- clean Re(0001) single-crystal surface, ordered monolayer of the phosphonic acid C4H11O3P (R-PO(OH)2 → RPO3H* + ½ H2, R = butyl), 3.81 molecules/nm², 1 per cell: rev-vdW-DF2 (remark: this kind of calculation missed its lab check) height of the monolayer's topmost atom above that of the uncoated surface, excluding hydrogen atoms 6.7 Å